Simulation summary

TASK predicts that a regular C-C bond with added O near the interface of SiO2 on the polar faces of 4H-SiC (model 4) (in the 4H-SiC, 1.1 Å away from interface 1 with SiO₂, Si face (0001)) (remark: one site in one model; shallow levels aren't counted; the passivant doesn't stay bonded at the defect; the defect moves or rebonds away from this site; includes a wider rearrangement of the stack) has a stable charge state at the VBM of 4H-SiC of 2 e and an equilibrium charge state at E_F = E_C in 4H-SiC of 0.00 e.